DFT results

| Compound | Symmetry | System | Method | Remark | Result |
|---|---|---|---|---|---|
| quartz (silica) | P3_221 | substitutional rhenium impurity at the silicon site (Re(Si)), charge -1, spin 2, about C2 symmetry, nucleus: O with 1 Si at 1.57 Å and 1 Re at 1.95 Å, 1.95 Å from the atom with the most spin, mean of 2 alike | DD-PBE0 on HSE06 geometries | the ground state is unsure | isotropic ¹⁷O hyperfine coupling a -4.56 MHz; axial ¹⁷O hyperfine coupling b (A∥ = a + 2b) 2.28 MHz; quadrupole coupling eQVzz/h of ¹⁷O -4.06 MHz; net spin on the atom (in its Voronoi cell) 0.164 electrons |
| baddeleyite-type hafnium oxide | - | substitutional indium impurity at the hafnium site (In(Hf)), charge +1, spin 1, about C1 symmetry, nucleus: O with 3 Hf at 2.10 to 2.15 Å and 1 O at 2.32 Å, 5.04 Å from the atom with the most spin | PBEsol on HSE06 geometries | a lower, rearranged state exists | isotropic ¹⁷O hyperfine coupling a -15.6 MHz; axial ¹⁷O hyperfine coupling b (A∥ = a + 2b) -24.2 MHz; quadrupole coupling eQVzz/h of ¹⁷O -4.61 MHz; net spin on the atom (in its Voronoi cell) 0.314 electrons |
| baddeleyite (zirconia) | - | substitutional germanium impurity at the zirconium site (Ge(Zr)), charge +1, spin 1/2, about C1 symmetry, nucleus: O with 1 Ge at 1.92 Å and 3 Zr at 2.26 to 2.79 Å, 2.47 Å from the atom with the most spin | r²SCAN on HSE06 geometries | in a test radical the isotropic part was over 25% off the all-electron value | isotropic ¹⁷O hyperfine coupling a -20.4 MHz; axial ¹⁷O hyperfine coupling b (A∥ = a + 2b) -19.1 MHz |
| wurtzite zinc oxide | - | pair made of a substitutional copper impurity at the zinc site and a substitutional nitrogen impurity at the oxygen site (Cu(Zn)–N(O)), charge +2, spin 1, about Cs symmetry, nucleus: O with 1 N at 1.36 Å and 2 Zn at 2.11 Å, 1.36 Å from the atom with the most spin | r²SCAN on HSE06 geometries | in a test radical the isotropic part was over 25% off the all-electron value | isotropic ¹⁷O hyperfine coupling a -21.5 MHz; axial ¹⁷O hyperfine coupling b (A∥ = a + 2b) -12.0 MHz |
| ordered Hf0.5Zr0.5O2 | Pc | substitutional copper impurity at the hafnium site (Cu(Hf)), polar orthorhombic phase, Hf and Zr in alternate (001) planes, charge +2, spin 3/2, about C1 symmetry, nucleus: O with 2 Hf at 2.08 to 2.16 Å, 1 Zr at 2.24 Å and 1 O at 2.31 Å, 5.03 Å from the atom with the most spin | r²SCAN on HSE06 geometries | a lower, rearranged state exists; in a test radical the isotropic part was over 25% off the all-electron value | isotropic ¹⁷O hyperfine coupling a -20.2 MHz; axial ¹⁷O hyperfine coupling b (A∥ = a + 2b) -15.5 MHz |
| alpha-alumina | - | hydrogen in an interstitial position (H(i)), charge 0, spin 1/2, about S6 symmetry, nucleus: O with 4 Al at 1.86 to 1.97 Å, 4.64 Å from the atom with the most spin, mean of 6 alike | DD-PBE0 on HSE06 geometries | this charge is never the stable one | isotropic ¹⁷O hyperfine coupling a -1.38 MHz; axial ¹⁷O hyperfine coupling b (A∥ = a + 2b) -0.29 MHz; quadrupole coupling eQVzz/h of ¹⁷O 2.35 MHz; net spin on the atom (in its Voronoi cell) 0.001 electrons |
| IGZO | P2/m | pair made of a substitutional aluminum impurity at the zinc site and a substitutional nitrogen impurity at the oxygen site (Al(Zn)–N(O)), Ga and Zn ordered in rows, charge +1, spin 1/2, on the O site with 2 Ga and 2 Zn at a mean 2.03 Å, about Cs symmetry, nucleus: O with 1 Al at 1.84 Å and 3 In at 2.22 to 2.23 Å, 2.7 Å from the atom with the most spin | r²SCAN on HSE06 geometries | in a test radical the isotropic part was over 25% off the all-electron value | isotropic ¹⁷O hyperfine coupling a -11.3 MHz; axial ¹⁷O hyperfine coupling b (A∥ = a + 2b) -6.95 MHz |
| anatase TiO2 | I41/amd | Cu on Ti's site, charge +1, spin 2, about Cs symmetry, nucleus: O with 1 Cu at 2.04 Å and 2 Ti at 2.08 to 2.15 Å, 2.04 Å from the atom with the most spin | HSE06 | a lower, rearranged state exists | isotropic ¹⁷O hyperfine coupling a -21.1 MHz; axial ¹⁷O hyperfine coupling b (A∥ = a + 2b) -30.2 MHz; quadrupole coupling eQVzz/h of ¹⁷O -13.1 MHz; field-gradient asymmetry η 0.11; net spin on the atom (in its Voronoi cell) 0.993 electrons; net s spin on the atom (in its PAW sphere) 0.017 electrons |
| β-gallium oxide | - | pair made of a substitutional nitrogen impurity at the oxygen site and a vacant gallium site (N(O)–Va(Ga)), charge +3, spin 1/2, on the Ga site with 4 O at a mean 1.84 Å and the O site with 3 Ga at a mean 1.91 Å, about Cs symmetry, nucleus: O with 1 N at 1.32 Å, 1.32 Å from the atom with the most spin | r²SCAN on HSE06 geometries | in a test radical the isotropic part was over 25% off the all-electron value | isotropic ¹⁷O hyperfine coupling a -44.5 MHz; axial ¹⁷O hyperfine coupling b (A∥ = a + 2b) -28.8 MHz |